[mBJ] HfTi₂SiO₈ (C2/m) (remark: doubtful): electron effective mass = 1.58 m_e